With HSE06 hybrid DFT, we obtain for a palladium-on-silicon substitution (Pd_Si) in Si₂CN₄ in Aea2 a nearest-neighbor Pd-N distance (charge state -2) of 2.08 angstrom, an off-center distance of the Pd dopant, charge state -2 of 0.56 angstrom, a nearest-neighbor Pd-N distance (charge state -3) of 2.09 angstrom, an off-center distance of the Pd dopant, charge state -3 of 0.83 angstrom, a nearest-neighbor Pd-N distance (charge state -4) of 2.05 angstrom and an off-center distance of the Pd dopant, charge state -4 of 0.66 angstrom.

With r2SCAN meta-GGA, we obtain for an interstitial palladium atom (Pdᵢ) in Ta₃N₅ in Cmcm a nearest-neighbor Pd-N distance (charge state +2) of 2.10 angstrom and a nearest-neighbor Pd-N distance (charge state 0) of 2.12 angstrom.

With r2SCAN meta-GGA, we obtain for a palladium-on-indium substitution (Pd_In) in Al₇InN₈ in Cm (ordered phase of the alloy) a nearest-neighbor Pd-N distance (charge state +2) of 1.98 angstrom, an off-center distance of the Pd dopant, charge state +2 of 0.09 angstrom, a nearest-neighbor Pd-N distance (charge state +1) of 2.01 angstrom, an off-center distance of the Pd dopant, charge state +1 of 0.05 angstrom, a nearest-neighbor Pd-N distance (charge state 0) of 2.08 angstrom and an off-center distance of the Pd dopant, charge state 0 of 0.02 angstrom.

Calculations on an interstitial palladium atom (Pdᵢ) in Al₇BN₈ in Cm (ordered phase of the alloy) with HSE06 hybrid DFT (remark: this charge state isn't settled) yield a nearest-neighbor Pd-N distance (charge state +4) of 2.02 angstrom, a nearest-neighbor Pd-B distance (charge state +2) of 1.99 angstrom, a nearest-neighbor Pd-B distance (charge state +1) of 1.92 angstrom, a nearest-neighbor Pd-B distance (charge state 0) of 1.88 angstrom, a nearest-neighbor Pd-B distance (charge state -1) of 1.94 angstrom and a nearest-neighbor Pd-B distance (charge state -3) of 1.94 angstrom.